Calculated properties

Calculations on LuTaN2O (space group Pmc21) with SCAN+rVV10 yield a calculated widest gap near the Fermi level of 1.901 eV and a calculated gap between filled and empty levels of 1.901 eV.
With DD-RSH-CAM, we obtain for a Si_Mg[0] center in Mg₂GeSiO₆ (space group P2₁/c, monoclinic) (40-atom cell) a calculated widest gap near the Fermi level of 4.295 eV and a calculated gap between filled and empty levels of 3.548 eV.
With r2SCAN, we obtain for IrBa (space group R3̄m, rhombohedral) a largest spin moment on one atom of 0.530 μB.
With r²SCAN+SOC, we obtain for a B_C center (site 1 of 3) in Zr₆C₅O (space group C2/m, monoclinic) (1 in 20) (remark: doubtful: it includes the strain energy of another functional's geometry) a substitution energy of 1.13 eV.
Calculations on Fe₄As₄Te₃Se (space group P1, triclinic) with r2SCAN (remark: doubtful) yield an electron effective mass of 1.26 electron masses.
With vdW-DF-cx, we obtain for Pd₃Ir(100) (space group I4/mmm, tetragonal) (5.8 Å film) a work function of 5.24 eV.
Calculations on AuF₂ (gold(II) fluoride) (space group Cmce, orthorhombic) with HSE06+D3(BJ) yield a density of states within about 0.2 eV of the Fermi level of 0.349 states/eV per atom.
With PBEsol, we obtain for a neutral Al vacancy in Ti3Al (space group I4/mmm) (36-atom cell, Ti-rich) a formation energy of 2.30 eV.
With HSE06, we obtain for the (100) surface of Cd2ZnTe3 (space group C2) (20.2 Å film) a mean distance to the nearest neighbour of 2.708 Å, a distance between the film's outermost nuclei of 18.65 Å and a shortest distance between two atoms of 2.607 Å.
With r2SCAN, we obtain for a Mgᵢ[0] center in Ni₄MgCa₂Sb₃ (space group P4̄m2, tetragonal) (30-atom cell, from the pure elements) a formation energy of 2.11 eV.
With HSE06, we obtain for a (110)-cut slab of RhTa₈ (about 14 Å thick, with V for the outermost Ta) a magnetic moment of 0.87 μB per atom.
With MS-PBEl, we obtain for a Pd_Ir center (site 3 of 4) in Ir₉ZrHf₂ (space group P4/mmm, tetragonal) (11.1% Pd) a density of states within about 0.4 eV of the Fermi level of 0.683 states/eV per atom.
Calculations on PoGa₂Se₄(100) (space group I4/m, tetragonal) (3.8 Å film) with HSE06 yield a work function of 6.29 eV.
With PBEsol, we obtain for PbZrO₄(100) (space group I4₁md, tetragonal) (10.4 Å film) a surface energy of 0.94 J/m².
Calculations on a V_Ni[0] center (site 3 of 4) in SnNi₉Hf₂ (space group P4/mmm, tetragonal) (48-atom cell, from the pure elements) with r²SCAN+rVV10 yield a formation energy of 1.93 eV.
Calculations on Fe₃V₂Ta (space group P4/mmm, tetragonal) with PET-OMat-S (machine-learned potential) yield a bulk modulus of 213 GPa.
Calculations on a Ga_Rh[0] center in Ga₃RhCa (space group I4mm, tetragonal) (25-atom cell) with r2SCAN yield a density of states within about 0.4 eV of the Fermi level of 0.412 states/eV per atom.
Calculations on SnCuZr (space group P31m, trigonal) with HISS yield a density of states within about 0.4 eV of the Fermi level of 0.320 states/eV per atom.
With PBEsol, we obtain for Zn₃Cd₂MgS₆(101̄0) (space group P31m, trigonal) (5.9 Å film) an ionization energy of 6.21 eV.
With PBEsol, we obtain for Rb2PdF3Br (space group Amm2) an elastic Debye temperature of 172.1 K.
With HSE06, we obtain for AlGaBAs₂P (space group C2, monoclinic) a calculated band gap of 1.26 eV.
With r2SCAN, we obtain for SnZnPSb (space group Cc, monoclinic) a hole mass (harmonic mean over directions) of 0.098 m_e.
Calculations on Ag₂Cr₂SbS₆ (space group C2/m, monoclinic) with SevenNet-l3i5 (machine-learned potential) (remark: without LO-TO splitting) yield a highest zone-center phonon of 359 cm⁻¹.
With r2SCAN, we obtain for an In_V center in trirutile VTa₂O₆ (1 in 4) (remark: not the ground state; doubtful: the moment doesn't fit the electron count, so bands are partly filled on this k-mesh) a calculated widest gap near the Fermi level of 0.461 eV and a calculated gap between filled and empty levels of 0.000 eV.
With HSE06, we obtain for Li5AgV2S6Se2 (space group Cm) (remark: doubtful: it includes the strain energy of another functional's geometry) a formation energy of -1.08 eV per atom.
With PET-OMAD-S (machine-learned potential), we obtain for ZnPt₂Sc (space group P4/mmm, tetragonal) a bulk modulus of 158 GPa.
Calculations on La8Ag2Al (space group C2/m) with BLYP yield a calculated band gap of 0.00 eV.
Calculations on Zn₂Fe(110) (space group I4/mmm, tetragonal) (5.5 Å film) with PBEsol+DMFT yield a largest lasting moment of a d shell in the paramagnet of 2.232 μB and a largest instantaneous moment of a d shell of 2.492 μB.
With PBEsol, we obtain for GaNiF₆ (space group R3̄, rhombohedral) (remark: doubtful) a volume of 11.2 Å³ per atom.
With HSE06, we obtain for a neutral Ti vacancy (next to 1 C and 3 N) in Ti8C2N3 (space group C2/m) (26-atom cell) a density of states within about 0.4 eV of the Fermi level of 0.320 states/eV per atom.
With PBEsol, we obtain for GaAl₅Pt₈Ca₄Si₂ (space group Cmm2, orthorhombic) (far pair) a density of states within about 0.4 eV of the Fermi level of 0.457 states/eV per atom and an interaction energy of the pair (negative for attraction) of 0.003 eV.
Calculations on the (110) surface of Cu2HgGeSe2Te2 (space group Fmm2) (14.9 Å film) with LDA (remark: doubtful) yield a work function of 4.55 eV.